Calculated properties

| formula | symmetry | case | method | remark | result |
|---|---|---|---|---|---|
| RuAl | Pm-3m | Mo on Al's site at the antiphase boundary on (112), with a shift of 1/2[11-1], after sliding sideways from the ideal structure | RPBE on r2SCAN geometries | not checked against measurements; may be too low, as whole planes slid | E_seg at the site nearest the fault plane, negative for binding 0.084 eV |
| AlN | P63mc | interstitial Li at the I2 stacking fault on (0001), charge +1 | HSE06 on r2SCAN geometries | not checked against measurements | minimum segregation energy over sites in the planar fault, for the side of the polar fault on which the defect has the lower energy, negative if bound to the fault -0.232 eV |
| SiC (silicon carbide) | P63mc | thallium occupying the silicon site at a fault with the (4,1) stacking sequence on the (0001) plane, 4H polytype, Zhdanov numbers counted towards the Si face, charge -1 | r2SCAN (VASP) | not checked against measurements; uncertain by about 0.005 eV from the potential step across the fault | segregation energy (on the site nearest the fault plane, negative if bound, from the bulk's hexagonal site, from the side of the polar fault on which the guest's energy is lower) 0.019 eV; segregation energy (on the lowest site near the fault, negative if bound, from the bulk's hexagonal site, from the side of the polar fault on which the guest's energy is lower) -0.071 eV |
| GaAs (gallium arsenide) | F-43m | substitutional C on the Ga site at the (111) intrinsic stacking fault, charge +1 | HSE06 on r2SCAN geometries (VASP) | not checked against measurements; uncertain by about 0.005 eV from the potential step across the fault | dopant segregation energy at the site closest to the fault plane, taken from the side of the polar fault with the lower dopant energy, negative values meaning segregation is favored 0.002 eV; dopant segregation energy at the most favorable site near the fault, taken from the side of the polar fault with the lower dopant energy, negative values meaning segregation is favored -0.030 eV |